Simulation summary

With HSE06 hybrid DFT, we obtain for ordered Mg₀.₄Cd₀.₅Hg₀.₁Te (space group C222) an energy of mixing from Mg2Cd3Te5 and Mg2Hg3Te5 in the I-4m2 structure of 0.758 meV/atom.